Simulation summary

According to r2SCAN meta-GGA, In2Ga2N3As (Pmm2) (+2.4% (010) biaxial strain) has a density of electronic states g(E) within roughly 0.2 eV on either side of the Fermi level of 0.093 states/eV per atom, a strain energy of 12.70 meV/atom and an average in-plane normal stress (+ tensile, − compressive) of 5.252 GPa. At the GGA-PBEsol level, BaSnTeO6 (P-6c2) (on the lattice of BaGeTeO6) shows a theoretical smallest direct gap of 3.592 eV. According to HSE06 hybrid DFT, ordered Sn0.375Ge0.625 (P-43m) has a formation energy from the elements of 0.0 eV atom⁻¹. According to r2SCAN meta-GGA, Ag2Cu2TiTe4 (I-42m) (+0.75% (001) biaxial strain) (remark: without LO-TO splitting) has a highest-frequency Γ mode without LO–TO splitting of 273 1/cm. According to evGW0@r2SCAN, CaCd2As2 (P-3m1) has a theoretical E_gap of 1.0 eV. According to r2SCAN meta-GGA, Mn3PtAs (P-4m2) has a cell volume per atom of 20 Å3/atom. At the GGA-PBEsol level, BeOsSn (I4mm) shows a bulk modulus K of 174 GPa. According to optB88-vdW, Ga2BiSb (P-4m2) has a theoretical E_gap of 0.0 eV.